{"compound": "ordered Cs₀.₅Rb₁.₅Te₀.₅Se₀.₅", "space_group": "I2₁2₁2₁, orthorhombic", "method": "SevenNet-0 (machine-learned potential)", "shear modulus (Hill average) [GPa]": 4.66, "Young's modulus (Hill average) [GPa]": 12.35, "highest zone-centre vibration of the computed cell [cm⁻¹]": 78.43, "energy of mixing from CsRb3Te2 and CsRb3Se2 in the P-4m2 structure [meV/atom]": 7.203, "Poisson's ratio (Hill average)": 0.325, "longitudinal speed of sound in a polycrystal [km/s]": 2.348}
{"compound": "ordered AgInZrTe₀.₅Se₂.₅", "space_group": "Pm, monoclinic", "method": "PET-MAD-S 1.6 (machine-learned potential)", "shear modulus (Hill average) [GPa]": 12.44, "Young's modulus (Hill average) [GPa]": 32.88, "highest zone-centre vibration of the computed cell [cm⁻¹]": 229.6, "energy of mixing from AgInZrTe3 and AgInZrSe3 in the P21/m structure [meV/atom]": 18.45, "Poisson's ratio (Hill average)": 0.321, "longitudinal speed of sound in a polycrystal [km/s]": 2.799}
{"compound": "Ca3Se2Te", "space_group": "P-3m1", "method": "PET-OMat-S+D3(BJ) (machine-learned potential)", "shear modulus (Hill average) [GPa]": 31.85, "Young's modulus (Hill average) [GPa]": 78.34, "elastic constant C11 [GPa]": 87.95, "elastic constant C12 [GPa]": 24.89, "elastic constant C13 [GPa]": 32.32, "elastic constant C33 [GPa]": 79.66}
{"compound": "Ba₂In₂O₅", "space_group": "C2/m, monoclinic", "method": "PBEsol", "shear modulus (Hill average) [GPa]": 37.27, "Young's modulus (Hill average) [GPa]": 96.46, "Poisson's ratio (Hill average)": 0.294, "longitudinal speed of sound in a polycrystal [km/s]": 4.473, "transverse speed of sound in a polycrystal [km/s]": 2.415}
{"compound": "CsSnCl₂Br", "space_group": "Cm, monoclinic", "method": "PET-MAD-S 1.6 (machine-learned potential)", "shear modulus (Hill average) [GPa]": 6.96, "Young's modulus (Hill average) [GPa]": 17.76, "Poisson's ratio (Hill average)": 0.276, "longitudinal speed of sound in a polycrystal [km/s]": 2.480, "transverse speed of sound in a polycrystal [km/s]": 1.379, "elastic Debye temperature [K]": 137.8}
{"compound": "Ca₂GeI₆", "space_group": "R3̄m, rhombohedral", "method": "PET-OMAD-S+D3(BJ) (machine-learned potential)", "shear modulus (Hill average) [GPa]": 9.89, "Young's modulus (Hill average) [GPa]": 25.24, "elastic constant C11 [GPa]": 35.43, "elastic constant C12 [GPa]": 12.00, "elastic constant C13 [GPa]": 11.43, "elastic constant C33 [GPa]": 29.24}
{"compound": "ordered In₀.₈Al₀.₂P₀.₈Sb₀.₂", "space_group": "Imm2, orthorhombic", "method": "PBEsol", "shear modulus (Hill average) [GPa]": 30.05, "Young's modulus (Hill average) [GPa]": 77.96, "Poisson's ratio (Hill average)": 0.297, "Vickers hardness (empirical estimate) [GPa]": 4.538, "longitudinal speed of sound in a polycrystal [km/s]": 4.709}
{"compound": "In₅Sb₃Te₃", "space_group": "Pmm2, orthorhombic", "method": "PBEsol", "shear modulus (Hill average) [GPa]": 13.40, "Young's modulus (Hill average) [GPa]": 34.43, "Poisson's ratio (Hill average)": 0.285, "longitudinal speed of sound in a polycrystal [km/s]": 2.816, "transverse speed of sound in a polycrystal [km/s]": 1.544, "elastic Debye temperature [K]": 155.9}
{"compound": "Ag₃Al₅", "space_group": "Amm2, orthorhombic", "method": "EAM (force field)", "remark": "doubtful: it relaxed to a cell whose proportions differ from the given one's by over 8%", "shear modulus (Hill average) [GPa]": 28.84, "Young's modulus (Hill average) [GPa]": 79.10, "Poisson's ratio (Hill average)": 0.371, "longitudinal speed of sound in a polycrystal [km/s]": 4.967, "transverse speed of sound in a polycrystal [km/s]": 2.247, "elastic Debye temperature [K]": 295.4}
{"compound": "Nb₆WPt", "space_group": "I4/mmm, tetragonal", "method": "MACE-MPA-0 (machine-learned potential)", "shear modulus (Hill average) [GPa]": 58.05, "Young's modulus (Hill average) [GPa]": 160.5, "elastic constant C11 [GPa]": 304.2, "elastic constant C12 [GPa]": 200.0, "elastic constant C13 [GPa]": 175.4, "elastic constant C33 [GPa]": 341.4}
{"compound": "Sr₂HfSnO₆", "space_group": "C2/m, monoclinic", "method": "PBEsol", "shear modulus (Hill average) [GPa]": 80.42, "Young's modulus (Hill average) [GPa]": 206.9, "Poisson's ratio (Hill average)": 0.286, "longitudinal speed of sound in a polycrystal [km/s]": 6.167, "transverse speed of sound in a polycrystal [km/s]": 3.374}
{"compound": "ordered Al₀.₅Ga₀.₅As₀.₇₅Sb₀.₂₅", "space_group": "Amm2, orthorhombic", "method": "PET-OMat-S+D3(BJ) (machine-learned potential)", "shear modulus (Hill average) [GPa]": 35.97, "Young's modulus (Hill average) [GPa]": 90.87, "highest zone-centre vibration of the computed cell [cm⁻¹]": 367.9, "Poisson's ratio (Hill average)": 0.263, "Vickers hardness (empirical estimate) [GPa]": 5.431, "longitudinal speed of sound in a polycrystal [km/s]": 4.932}
{"compound": "V2Co", "space_group": "I4/mcm", "method": "PET-OMat-S (machine-learned potential)", "shear modulus (Hill average) [GPa]": 66.01, "Young's modulus (Hill average) [GPa]": 178.7, "elastic constant C11 [GPa]": 275.6, "elastic constant C12 [GPa]": 183.1, "elastic constant C13 [GPa]": 135.7, "elastic constant C33 [GPa]": 368.5}
{"compound": "Ba2SrCaTe4", "space_group": "Cmmm", "method": "SevenNet-0 (machine-learned potential)", "shear modulus (Hill average) [GPa]": 12.14, "Young's modulus (Hill average) [GPa]": 31.95, "highest zone-centre vibration of the computed cell [cm⁻¹]": 119.8, "energy of mixing from Ba3CaTe4 and Sr3CaTe4 in the Cmmm structure [meV/atom]": 25.4, "Poisson's ratio (Hill average)": 0.316, "longitudinal speed of sound in a polycrystal [km/s]": 3.080}
{"compound": "LiAgAl2TeSe3", "space_group": "Cm", "method": "PET-OMat-S (machine-learned potential)", "shear modulus (Hill average) [GPa]": 17.92, "Young's modulus (Hill average) [GPa]": 47.00, "highest zone-centre vibration of the computed cell [cm⁻¹]": 383.9, "energy of mixing from LiAgAl2Se4 and LiAgAl2Te4 in the I-42m structure [meV/atom]": 8.339, "Poisson's ratio (Hill average)": 0.312, "longitudinal speed of sound in a polycrystal [km/s]": 3.905}
{"compound": "Mn5Mo", "space_group": "C2/m", "method": "PET-OMat-S (machine-learned potential)", "shear modulus (Hill average) [GPa]": 62.51, "Young's modulus (Hill average) [GPa]": 164.3, "Poisson's ratio (Hill average)": 0.314, "longitudinal speed of sound in a polycrystal [km/s]": 5.188, "transverse speed of sound in a polycrystal [km/s]": 2.700, "elastic Debye temperature [K]": 393.3}